First-principles data

crystal & symmetry & system & theory & remark & result & measured \\
\hline
SnSi$_{2}$CGe$_{2}$ & Imm2 & (010) surface plane, 7.7 Å film & vdW-DF-cx & - & DOS within ~0.2 eV of E$_{F}$ 0.402 states/eV per atom & - \\
LaBi$_{2}$ & Cmce & point defect Zr$_{\mathrm{La}}$, 1 in 8 & GGA-PBE & - & DOS within ~0.4 eV of E$_{F}$ 0.410 states/eV per atom & - \\
SnGe$_{6}$Si & P3m1 & point defect Al$_{\mathrm{Si}}$, 1 in 4 & r²SCAN & - & cell length a 4.060 Å; c 13.44 Å; mean distance between the dopant and its 4 nearest neighbours 2.465 Å; volume change per atom 0.472 % & - \\
Pd$_{16}$SbPI$_{2}$ & I-4 & - & GGA-PBE & - & DOS within ~0.4 eV of E$_{F}$ 0.546 states/eV per atom; mixing enthalpy with respect to P-4 Pd$_{8}$PI and P-4 Pd$_{8}$SbI 6.270 meV/atom & - \\
MoN & P63/mmc & (11-20) surface, 5.7 Å film & DFT-LDA & - & vacuum work function 4.30 eV & MoN (phase not stated): work function = 5.33 eV (capacitor top electrode material) \\
LaYH$_{2}$O$_{4}$ & Pm & neutral point defect Vac$_{\mathrm{O}}$ (site 1 of 4), 32-atom cell, from the pure elements & SCAN & doubtful: it includes the strain energy of another functional's geometry & formation energy 7.21 eV & - \\
Ge$_{2}$Sb$_{2}$SeS$_{4}$ & Cm & - & MACE-MPA-0 (machine-learned potential) & - & highest Gamma-point phonon wavenumber of the calculated cell 261.6 cm⁻¹ & - \\
FeB-type lanthanum monosilicide & - & - & GGA-PBEsol & - & DOS within ~0.4 eV of E$_{F}$ 0.817 states/eV per atom & - \\